Computed values

## interstitial O in amorphous InGaZnO4 of low density (5.24 g/cm³), at a site where it rests at charge 0 as a peroxide ion, with O bonded to Ga at 1.87 Å, Zn at 2.11 Å, and O bonded to Ga at 1.91 Å, In at 2.54 Å, Fermi level at the conduction band minimum, against ½O2
HISS results
remark: a learned potential made the glass; not checked against measurements, and a related check on crystals missed; a single hole may be bound too weakly; one site in one model; a lower form of another sort isn't counted
formation energy in charge state -1: 0.12 eV

## Si<sub>30</sub>C<sub>10</sub>O<sub>55</sub>H<sub>30</sub> model of organosilicate glass (SiCOH) with a methyl-to-silicon ratio of 1:3, reaction Si-CH3 + HF → Si-F + CH4 of one molecule with one Si-CH3 bond, one bond selected for low E<sub>product</sub>, r = 1.83 Å, θ(Si–C–X) = 110°/111°/112°, nearest neighbors of attacked Si: 3 O and 1 C, of leaving C: 3 H and 1 Si
r2SCAN on r2SCAN+rVV10 geometries results
remark: the same calculation in r2SCAN+rVV10 missed its lab check on reaction energies; the glass is a bond-switching model
net reaction energy (zero at infinitely separated molecule and glass, byproduct evolved as free gas, exothermic negative): -1.78 eV

## atomic F adsorbed on fluorinated monoclinic ZrO2(-111), with 18.0 F per nm², at an adsorbate coverage of 0.75 per square nanometre
r2SCAN+rVV10 results
remark: the surface is metastable, as it has a lower form; a bond of the surface opens
d<sub>min</sub>(F_ads-Zr_surf): 1.94 angstrom

## monoclinic (P21/c) ZrO2 with Y on 12.5% of the cation sites and compensating vacancies on 3.12% of the O sites, clamped to the polar phase's (001) plane at +2% biaxial strain, in its own lowest orientation, one quasi-random Zr28Y4O62 cell
r2SCAN meta-GGA results
remark: not checked against measurements
average clamped static dielectric constant: 19.8
clamped out-of-plane static permittivity, with the long and twofold axes both in the film plane: 21.9
ε<sub>∞</sub> (mean): 4.67
smallest principal static relative permittivity, strain-clamped: 17.3
intermediate principal static dielectric constant at constant strain: 20.2
largest principal static relative permittivity ε^S: 22.0

## conversion of NH<sub>3</sub>* + Cl* into NH<sub>2</sub>* + HCl* on the Si-terminated IrSi(011) slab (bulk cell with b < a < c)
r2SCAN+rVV10//rev-vdW-DF2 results
remark: not checked against measurements
energy change of the surface reaction, each species adsorbed on its own: 1.56 eV

## CH3CHCHC adsorbed on Al-terminated θ-CuAl2(001)
rev-vdW-DF2 results
q<sub>Bader</sub>(ads): -2.35 e
work function shift on adsorption at 1 adsorbate per 1.46 nm²: -0.09 eV
harmonic ν<sub>max</sub> of the adsorbate: 2996 cm-1

## reaction of [VO<sub>2</sub>(OH)<sub>2</sub>]⁻ with H<sub>4</sub>SiO<sub>4</sub> in water to give [VO<sub>2</sub>(H<sub>3</sub>SiO<sub>4</sub>)(OH)]⁻ and H<sub>2</sub>O, ligand, in any protonation state: silicate
ωB97M-V/SMD//B3LYP-D4 with 12 explicit outer waters results
remark: not checked against measurements, and ωB97M-V/SMD's mean absolute error on binding constants is 1.8 log units
log10(K<sub>eq</sub>) at T = 25 °C: 2.5
standard Gibbs free energy of reaction at 25 °C: -14.0 kJ/mol

## polar orthorhombic (space group No. 29) ZrO<sub>2</sub> co-substituted with Y (12.5% of cation sites) and Si (6.25% of cation sites) plus compensating O-site vacancies (3.12% of O sites), fully relaxed, one Zr<sub>26</sub>Y<sub>4</sub>Si<sub>2</sub>O<sub>62</sub> SQS, uniform shift-across (SA) switching path through Pbcm, O passing through the cation planes
DFT (PBEsol) results
remark: not checked against measurements
switching barrier E<sub>b</sub>: 160.6 meV per formula unit
relative energy of the reversed state (initial state = 0, dopants not redistributed): 32.4 meV per formula unit
half the switched polarization along c: 76.7 μC/cm2

## Cl-atom loss on electron ionization of gaseous HfHCl<sub>3</sub> (products: HfHCl<sub>2</sub>⁺ + Cl + 2 e⁻)
B2GP-PLYP-D3(BJ)//ωB97X-D3(BJ) results
remark: not checked against measurements
minimum energy thermochemically required for the reaction at 0 K: 12.98 eV

## the gas-phase dissociative ionization e⁻ + TaCl3(OiPr) → TaCl2(OiPr) + Cl⁺ + 2 e⁻
ωB97M-V//ωB97X-D3(BJ) results
remark: not checked against measurements; spin-contaminated
minimum energy thermochemically required for the reaction at 0 K: 17.22 eV

## P_Se defect in a free-standing 1T-ZrSe<sub>2</sub> monolayer
dielectric-dependent range-separated hybrid r2SCAN results
remark: depends on the cell's size; a charge is only barely stable; such values missed their lab check
transition level ε(+/2+) measured from the VBM: 0.06 eV
transition level ε(+/2+) measured down from the CBM: 1.76 eV
Fermi-level position of the +2/+1 charge-state transition, with the vacuum level as zero: -6.43 eV

## amorphous In-Ga-Zn oxide (In:Ga:Zn = 2:1:2), O atom (bonded to 2 In, 1 Ga and 1 Zn; 3.67 Å from the defect) at interstitial H (charge -1; as a hydroxyl; nearest metals Ga at 2.3 Å, In at 2.4 Å, In at 2.6 Å, Zn at 2.7 Å and In at 2.9 Å)
r2SCAN meta-GGA results
remark: not checked against measurements; a learned potential made the glass; metals trap two of the electrons, and in HSE06 such forms are almost never as stable as charge +1; without the cell's charged background, about 0.2 eV higher per unit of positive charge; with the core hole its sign may differ
initial-state O 1s binding energy relative to the average for oxygen in the defect-free film: 0.21 eV
change in the atom's initial-state O 1s binding energy on introducing the defect: -0.28 eV